Calculated properties

formula & system & theory & Si 3s character of the vertically ionized orbital [%] & Cl 3p character of the vertically ionized orbital [%] & Si 3p character of the vertically ionized orbital [%] & hole-orbital RMS radius (vertical ionisation) [angstrom] \\
\hline
gaseous SiCl2(OH2) & name: aquadichlorosilicon & ωB97M-V//ωB97X-D3(BJ) & 35 & 33 & 26 & 1.9 \\